Computed values

HSE06 ΔSCF on r2SCAN geometries gives a Ga atom (neighbours O at 1.82, 1.88 and 1.92 Å; H at 1.54 Å; nearest metal Ga at 3.15 Å; 1.54 Å from the defect) at an O vacancy holding one H (charge -1; as H on metal; the missing O was bonded to 3 Ga; nearest metals Ga at 1.7 Å, Ga at 1.9 Å, Ga at 2.1 Å, Ga at 3.1 Å and Ga at 3.3 Å) in amorphous Ga2O3 (remark: not checked against measurements; a learned potential made the glass; metals trap two of the electrons; includes a lasting rearrangement of the glass; without the cell's charged background, about 0.2 eV higher per unit of positive charge) a Ga 2p core-level shift (CLS) from the mean Ga binding energy in the pristine film of -0.40 eV.
HSE06 on r2SCAN+rVV10 geometries gives wurtzite-type GaN with zinc substituted on 16.7% and germanium on 16.7% of the cation sites (stress-free, one quasi-random Ga32Zn8Ge8N48 cell, uniform polarization reversal through the layered hexagonal structure) a calculated bandgap energy (at the transition state) of 2.03 eV.
r²SCAN predicts that an O vacancy near the interface of amorphous SiO2 on β-Ga2O3(-201) (3.0 Å into the amorphous SiO2 from interface 1, at a site bonded to 2 Si) (remark: one site in one model; a metastable level in HSE06; the same calculation in HSE06 missed its lab check) has a (+1/0) charge-state transition level above the valence-band edge of β-Ga2O3 of 0.80 eV.
G0W0@ωB97X-D3(BJ)//ωB97X-D3(BJ) predicts that gaseous As(NH2)(NHtBu)2 (name: aminobis(tert-butylamino)arsine) (remark: not checked against measurements) has an ionization energy of occupied level 20, counted from the highest, degenerate levels grouped of 22.3 eV, an ionization energy of occupied level 21, counted from the highest, degenerate levels grouped of 24.0 eV, an ionization energy of occupied level 22, counted from the highest, degenerate levels grouped of 26.3 eV, an ionization energy of occupied level 23, counted from the highest, degenerate levels grouped of 27.1 eV and an ionization energy of occupied level 24, counted from the highest, degenerate levels grouped of 27.6 eV.
DD-r2SCAN predicts that the O_i-O_i associate in beta-silicon nitride (space group P63/m, No. 176) (net spin 0 μB at charge 0 and 1 μB at charge -1, in a metastable form at charge -1) (remark: a lower electronic state was found; other motions may carry the capture; such barriers missed their lab check, and real ones can be far lower) has a nonradiative electron capture barrier in the Marcus approximation, charge state 0 before capture of 1.61 eV.
r²SCAN predicts that an O atom (neighbours In at 2.08 Å (which has 5 O), In at 2.21 Å (5 O), Zn at 2.22 Å (6 O), In at 2.40 Å (5 O)) in a-InGaZnO (In:Ga:Zn = 5:1:6) (defect-free, quenched sample 7) (remark: not checked against measurements; a learned potential made the glass) has an initial-state O 1s binding energy relative to the average for oxygen in the defect-free film of 0.02 eV.
optB88-vdW//rev-vdW-DF2 gives the reaction Ru(cymene)(chd)* → Ru(chd)* + cymene* on Ru(0001) precovered with 3.8 NH per nm² (1.59 nm² cell, chd: 1,3-cyclohexadiene, cymene: p-cymene) (remark: the same calculation in rev-vdW-DF2 missed its lab check on clean surfaces' barriers; DFT didn't follow the whole path; the saddle is mainly another motion than the bond's breaking) an activation energy from the adsorbed reactant of 1.29 eV.
HSE06 gives the Mg_C-H_i associate in cubic diamond (carbon) (net spin 2 μB at charge +1 and 1 μB at charge 0) a generalised configuration coordinate offset ΔQ between the +1 and 0 charge states of 0.74 amu^½ Å and a peak atomic displacement for the +1/0 charge-state pair of 0.33 angstrom.
r2SCAN on HSE06 geometries gives the Os_Zr defect in monoclinic zirconia (space group P21/c, No. 14) (charge -1, spin 1/2, about C1 symmetry) a total spin population on the O atoms of 0.18 electrons, a total spin population on the Os atoms of 0.80 electrons and a total spin population on the Zr atoms of 0.02 electrons.
HSE06-D3(BJ)//r2SCAN+rVV10 gives the reaction O-H* + SiH2(NEt2)2 → O-SiH2(NEt2)* + HNEt2 (first ligand exchange) on hydroxylated wurtzite ZnO(10-10) with 3.0 terminal OH, 3.0 bridging OH and 3.0 H2O per nm² (1.34 nm² cell) (remark: r2SCAN+rVV10 missed its lab check on barriers; a higher saddle may lie on the way; a lower path may exist; crowded by its periodic images; the by-product is still bonded) an Eb,rev referenced to the adsorbed products of 0.13 eV.
HSE06 gives the Ge_Sn-v_Sn associate in rutile tin dioxide (in the lowest form on its migration path) (remark: depends on the cell's size; a rival form or path lies close; not checked against measurements) a lowest eigenvalue of the elastic dipole tensor in charge state -4, with the Fermi level at the VBM (positive for lattice expansion) of 2.7 eV, an intermediate principal component of the defect elastic dipole in charge state -4, Fermi energy at the valence-band maximum, positive for a defect that expands the host of 3.3 eV and a P1 in the -4 charge state for EF = Ev (elastic dipole principal values ordered P1 ≥ P2 ≥ P3, positive for dilatation of the crystal) of 4.3 eV.
optB86b-vdW on r2SCAN geometries gives niobium diffusing by the vacancy mechanism in zirconium diboride (ZrB2) (space group P6/mmm, No. 191) (on Zr's site, paired with a vacancy of Zr, rich limits set by the pure elements or spontaneous vacancies, ignoring other compounds) (remark: the same calculation in r2SCAN missed its lab check; may not be converged with the cell's size; diffusion in real samples may be far faster) an Ea for diffusion, equilibrium cv, Zr-rich of 11.71 eV and an Ea for diffusion, equilibrium cv, B-rich of 8.55 eV.
r2SCAN on HSE06 geometries predicts that the Au_Si-Se_Si associate in silicon (Si) (charge +1, spin 1, about C3v symmetry, nucleus: Se with 3 Si at 2.42 to 2.43 Å and 1 Au at 2.74 Å, part of the defect, 2.74 Å from the atom with the most spin) (remark: the ground state is unsure; the isotropic part lacks core polarization; in a test radical the isotropic part was over 25% off the all-electron value) has an A_iso(⁷⁷Se) of -6.68 MHz and an anisotropic ⁷⁷Se hyperfine coupling constant b (A∥ = a + 2b) of -2.06 MHz.
LAK on r2SCAN geometries predicts that a Zn atom (bonded to 4 O; 3.91 Å from the defect) at an O vacancy with one H 2.9 Å away (charge -1; as H on metal; the missing O was bonded to 4 Zn; the metals nearest to the vacant site are Zn at 1.1 Å, Zn at 1.6 Å, Zn at 2.2 Å, Zn at 3.2 Å and Zn at 3.3 Å) in a-InGaZnO (In:Ga:Zn = 1:1:4) (remark: such values missed their lab check; a learned potential made the glass; metals trap two of the electrons, and in HSE06 such forms are almost never as stable as charge +1; includes a lasting rearrangement of the glass; the sign means little, as η is near 1) has a zinc-67 quadrupolar coupling C_Q of -29.9 MHz.
HSE06 on r2SCAN geometries predicts that a Zn atom (bonded to 3 O at 1.87 to 1.96 Å) in amorphous Ga-Zn-O with Ga:Zn = 1:2 (defect-free, quenched sample 5) (remark: such values missed their lab check; a learned potential made the glass) has a zinc-67 quadrupolar coupling C_Q of 49.1 MHz.
binary-encounter-Bethe (BEB) theory on G0W0 levels//ωB97X-D3(BJ) gives gaseous EtCOOH (name: propionic acid) (remark: not checked against measurements) an electron energy E_max at peak ionization cross section of 85 eV.
ωB97M-V/SMD//B3LYP-D4 gives water-induced Nb–O bond scission in aqueous NbO(OH)2-ONbO(OH)2 (a molecular model of Nb2O5) (3 further explicit waters, in pure water, hydrolysis) (remark: this method missed its lab check; the change with temperature is unreliable; the metal has fewer neighbors than in many solids, so may react far more easily than its film; the metal may hold too few waters; ωB97M-V's barriers on metals are below measured ones; forms with a further bridge, which can be much lower, were left out) a free energy of activation ΔG_act (80 °C, max. rise from reactants or any prior minimum) of 43.7 kJ mol⁻¹, a per-bond log10 TST rate (rate in s⁻¹) in water alone at T = 80 °C of 6.4, a free energy of activation ΔG_act (160 °C, max. rise from reactants or any prior minimum) of 45.9 kJ mol⁻¹ and a per-bond log10 TST rate (rate in s⁻¹) in water alone at T = 160 °C of 7.4.
HSE06 gives an interface-adjacent H interstitial in the Al2O3/In0.5Ga0.5As(110) heterostructure (0.1 Å into the In0.5Ga0.5As from interface 2, the lower (110) face of In0.5Ga0.5As against Al2O3, bonded to 1 As at charge +1, bonded to 1 Ga at charge -1) (remark: one site in one model; this method missed its lab check) an a_iso (75As, atom with the most spin, q = 0) of 9.1 MHz.
RPBE gives tantalum-vacancy-assisted migration of tantalum-site gold in theta-tantalum nitride (path: the lowest for long-range travel within one plane) (remark: a rival form or path lies close; not checked against measurements) an activation volume for migration (positive when the barrier increases with pressure) of 1.1 Å³, a dE_m/dε for in-plane biaxial strain, (001) plane (ε > 0 in tension) of -95 meV/%, a lower limit over orientations of the slope of hopping barrier versus tensile strain, uniaxial loading along [100] of -89 meV/% and a max. dE_m/dε over orientations (uniaxial stress ∥ [100], tensile ε > 0) of 77 meV/%.
PW6B95-D3(BJ)//ωB97X-D3(BJ) gives the homogeneous gas-phase protolytic reaction between Ta(NH2)Cl4 and NH3 producing Ta(NH2)2Cl3 and HCl (remark: the same calculation in ωB97M-V missed its lab check on transition metals' reaction enthalpies) a H(products) − H(reactants) at 298 K of 48.1 kJ mol⁻¹.
HSE06 gives an O atom (bonded to 2 Si at 1.64 to 1.68 Å with an angle of 135°; 3.0 Å from the defect's centre; 0.4 Å into the Si from the interface) at a Si vacancy (charge -1; spin moment 1 μB; 2.1 Å into the Si from the interface) in a stack of SiO2/Si(001) under 1.5% biaxial compressive strain (remark: one small model of the interface) an IAO atomic charge of oxygen in the electronic ground state of -0.89 e.
HSE06 ΔSCF on r2SCAN+rVV10 geometries predicts that an O atom (bonded to H and C; donating an H bond to O) of intact adsorbed acetic acid on hydroxylated (0001) surface of hexagonal La2O3 with 10.0 OH groups per nm² (coverage 0.83 per nm²) (remark: not checked against measurements; one of several forms of this termination; the surface is metastable, as it has a lower form; at best metastable, as a reacted form is lower; a bond of the surface opens; a little less sure, as it converged slowly) has a ΔEB(O 1s) referenced to gas-phase AcOH (O bonded to H and C) of -4.51 eV.
rev-vdW-DF2 gives the band of the antisymmetric C-H stretch of CH2 bonded to C and N (2 modes per cell) at the reacting site after the step O-SiMe3* + SiH2(NEt2)2 → O-SiH2(NEt2)* + SiMe3(NEt2) (earlier: SiMe3(NMe2) binds at O-H and loses NMe2 as HNMe2) on hydroxylated (101) face of α-cristobalite SiO2 with 4.9 OH nm⁻² present as single silanols (1.6 nm² cell) (remark: the product may have lower forms) a mean bond length ⟨r⟩ of the stretching bonds of 1.103 angstrom.
r2SCAN+rVV10 gives a metal-ferroelectric-metal stack of (001)-oriented P4mm PbTiO3 and Au(001) electrodes at zero bias (17 cation planes thick, ending in TiO2, fcc Au strained to fit the film, abrupt single-domain model, planes counted from the interface that the polarization points away from) (remark: not checked against measurements; the electrode is strained by up to 5.7%) a layer-resolved out-of-plane cation–anion polar shift (cation layer 13) of 0.28 angstrom, a layer-resolved out-of-plane cation–anion polar shift (cation layer 14) of 0.36 angstrom, a layer-resolved out-of-plane cation–anion polar shift (cation layer 15) of 0.28 angstrom, a layer-resolved out-of-plane cation–anion polar shift (cation layer 16) of 0.34 angstrom and a layer-resolved out-of-plane cation–anion polar shift (cation layer 17) of 0.34 angstrom.
LAK with a full core hole on r2SCAN geometries gives an O atom (neighbours Ga at 1.87 Å (which has 5 O), Zn at 2.02 Å (4 O), Zn at 2.03 Å (5 O), In at 2.20 Å (6 O)) in a-InGaZnO (In:Ga:Zn = 3:2:1) (defect-free, quenched sample 1, 1 eV broadening, energy scale calibrated to ZnO's measured peak) (remark: such values missed their lab check; a learned potential made the glass) a rising-edge energy at 0.25 Mb in the O K-edge absorption spectrum of 532.41 eV, a center of gravity of the O K-edge absorption from 528 to 548 eV of 538.74 eV, an O K-edge NEXAFS peak position (1st of 4) of 534.3 eV, an O K-edge photoabsorption peak location (no. 2 of 4) of 536.0 eV, an O K-edge XANES peak position (peak 3 of 4) of 538.3 eV and an O K-edge XAS peak position (4th of 4 peaks) of 544.2 eV.
PBEsol on HSE06 geometries gives Rh on Hf's site in monoclinic HfO2 (space group P21/c) (charge 0, spin 1/2, about C1 symmetry, nucleus: Hf with 7 O at 2.04 to 2.25 Å, 3.85 Å from the atom with the most spin) a net spin within the atom's Voronoi cell of 0.006 electrons.
r2SCAN on r2SCAN+rVV10 geometries predicts that one N2 molecule in a-GeO2 (at one cell's lowest site, centred 2.89 Å from the nearest atom of the undisturbed glass, closest contact N to O 2.94 Å) (remark: not checked against measurements; a learned potential made the glass) has an energy of solution from the gas phase (negative if energetically favourable) of -0.02 eV.
binary-encounter-Bethe (BEB) theory on G0W0 levels//ωB97X-D3(BJ) gives gaseous NbF2Cl3 (name: trichlorodifluoroniobium) (remark: not checked against measurements) an electron-impact ionization rate constant (Maxwellian EEDF, Te = 2 eV) of 1.6e-16 m³/s, an electron-impact ionization rate constant (Maxwellian EEDF, Te = 3 eV) of 1.9e-15 m³/s, an electron-impact ionization rate constant (Maxwellian EEDF, Te = 5 eV) of 1.6e-14 m³/s and an electron-impact ionization rate constant (Maxwellian EEDF, Te = 10 eV) of 9.5e-14 m³/s.
ωB97X-D3(BJ) gives the reactant complex of the gas-phase ligand exchange Sc(MeCp)3 + AlCl3 → Sc(MeCp)2Cl + Al(MeCp)Cl2 (singlet) a molar entropy at 298 K and 1 bar referenced to the isolated reactants of -172.5 J/(mol K) and a net charge of the first reactant fragment from Hirshfeld population analysis of 0.43 e.
optB88-vdW on rev-vdW-DF2 geometries predicts that an ordered monolayer of the thiol C7H8S (R-SH → RS* + H*, R = benzyl, H* on a surface anion) on bare anatase TiO2(101) slab (3.45 molecules per nm², 2 per cell) (remark: not checked against measurements; protons moved, so the layer isn't quite the equation's product) has a monolayer formation energy per molecule from the uncoated substrate and the vapor (negative values favorable) of -1.40 eV.
B3LYP-D4/C-PCM with no outer waters predicts that aqueous-phase [Sc(C2O4)(OH)(H2O)4] (pentagonal bipyramidal, singlet, ligand bound by 2 carboxyl O; ligand, in any protonation state: oxalate) has a bond distance between the scandium centre and the carboxyl O donor atom of 2.159 angstrom, a Sc–OH bond length of 1.953 angstrom, a minimum Sc–O(H2O) bond distance of 2.258 angstrom and a longest Sc–O(H2O) bond of 2.314 angstrom.
PBE0-D3(BJ)/SMD//B3LYP-D4 with 12 explicit outer waters predicts that the dissociation of [Y(C4H5O6)(H2O)6]²⁺ into [Y(C4H4O6)(H2O)5]⁺, H2O and H⁺ in water (ligand, in any protonation state: L-tartrate) (remark: the same calculation in ωB97M-V/SMD missed its lab check; the method's mean absolute error on like measurements is 2.2 log units) has an ionisation constant pKa at 25 °C of -1.2.